Within r2SCAN, the (01-12) surface of CaZn(CO3)2 in R-3 (ending in half a plane of O over C, O, half a plane of O and CaZn) is found to have a surface energy of 0.7 J/m². Within r2SCAN, the (110) inverse perovskite Yb<sub>3</sub>SnO surface (a half layer of Yb termination above YbSnO) is found to have a surface energy of 1.2 J/m².